First-principles data

Zr2Co3Si (space group P63/mmc)
functional: DFT-r2SCAN
reflectance at 450 nm: 60 %
reflectance at 550 nm: 55 %
reflectance at 633 nm: 59 %
reflectance at 650 nm: 60 %

Nb3MoMn2 (space group P4/mmm)
functional: DFT-r2SCAN
reflectance at 450 nm: 56 %
reflectance at 550 nm: 58 %
reflectance at 633 nm: 61 %
reflectance at 650 nm: 62 %